Simulation summary

compound  space group  system  functional  remark  result
wurtzite-stannite Cu2MgSe4Si  -  -2.4% uniaxial strain along [010]  DFT-LDA  -  theoretical bandgap 0.81 eV
Ba2Mg2SeS3  Pmm2  +2% uniaxial strain along [001]  DD-r2SCANH  -  theoretical bandgap 3.72 eV
Hf2O9Pb3Ti  P3m1  -  DFT-LDA  -  theoretical smallest valence-to-conduction band gap at the same k-point 2.789 eV
AgCl3Na2  Immm  -  r²SCAN  -  heat of formation -1.61 eV per atom
Nb4Co3Ir  I4/mmm  -  GGA-PBEsol  -  longitudinal wave velocity of the polycrystalline aggregate 5.549 km/s; polycrystalline transverse sound velocity 2.573 km/s; Debye temperature from elastic constants 356.4 K
N6V5W  P-62m  -  r²SCAN  -  bulk elastic modulus 363 GPa
MoRuV2  P4/mmm  -  r²SCAN  -  mean density of states in a window of roughly ±0.2 eV centred on EF 0.450 states/eV per atom; average vF 4.738 10⁵ m/s
AuKPRb  P21/m  -  BEEF-vdW  without LO-TO splitting  highest optical phonon frequency at Γ 280 1/cm
Co3Ni  P-6m2  -  HSE  -  theoretical bandgap 0.00 eV
As2BaCaSr  Cmc21  -  r²SCAN  -  average volume per atom 33.8 Å³/atom
Au  -  +3% biaxial strain in the (111) plane  r²SCAN  doubtful  energy relative to the unstrained structure 7.638 meV per atom
Hg2MgPbTe4  I-4  on the lattice of CdHg2MgTe4  HSE  without LO-TO splitting  highest optical phonon frequency at Γ 266 1/cm